[HSE06 on r2SCAN geometries] amorphous-phase InGaZnO4, Zn atom (bonded to 4 O; 2.97 Å from the defect) at interstitial H (charge -1; as H on metal; nearest metals Ga at 1.5 Å, Zn at 2.3 Å, Ga at 2.5 Å, Ga at 2.9 Å and Zn at 3.0 Å) (remark: such values missed their lab check; a learned potential made the glass; the structure isn't a minimum in HSE06; usually not the lowest form at this charge): ⁶⁷Zn quadrupole coupling C_Q (eQV_zz/h) = 15.6 MHz